DFT results

| Compound | Symmetry | System | Theory | Remark | Si-29 contact hyperfine constant [MHz] | Axial spin-dipolar term b of the ²⁹Si A-tensor (A∥ = a<sub>iso</sub> + 2b) [MHz] |
|---|---|---|---|---|---|---|
| diamond cubic Si | Fd-3m, #227 | substitutional C impurity adjacent to a substitutional Au impurity, charge 0, spin 1/2, about Cs symmetry, nucleus: Si with 3 Si at 2.35 Å and 1 Au at 2.52 Å, with the most spin | PBEsol on HSE06 geometries | the isotropic part lacks core polarization | -132 | -25.3 |